DFT results

PtSnGe [#4] by DFT-r2SCAN => shear elastic modulus 25 GPa, Young's modulus 69 GPa
Mn₅Co₂₄ [#217] by DFT-r2SCAN => heat of formation -0.1 eV atom⁻¹